Calculated properties

Compound  Theory  Remark  Diffusion barrier of the Fe_CuV_Cu pair along [1-10] [eV]  Diffusion barrier of the Fe_CuV_Cu pair along [11-4] [eV]  Em(Fe_i) along [1-10], interstitial or interstitialcy [eV]  Em(Fe_i) along [11-4], interstitial or interstitialcy [eV]
Fe in fcc Cu: grain-boundary diffusion, Σ9 (221)[1-10] symmetric tilt  r2SCAN  this method missed its lab check  0.52  0.54  0.41  0.60